Computed values

[vdW-DF] Zr5Au4Co (P4/mmm, no. 123), at the lattice parameters of Zr5Rh4Co: near-Fermi-level density of states (DOS, window half-width ≈ 0.2 eV) = 1.023 states/eV per atom
[PET-OMat-S (machine-learned potential)] Ca5Ga4Ge (P4/mmm, no. 123) (remark: doubtful: it relaxed to a cell whose proportions differ from the given one's by over 8%; without LO-TO splitting): top zone-centre optical mode = 180 cm^-1
[PBEsol+DMFT] Fe2Pt2CuNi2 (C2/m): computed Eg = 0.00 eV
[TASK] Ag4TeS5 (I4/m, no. 87), P = 7.5 GPa: near-Fermi-level density of states (DOS, window half-width ≈ 0.2 eV) = 0.418 states/eV per atom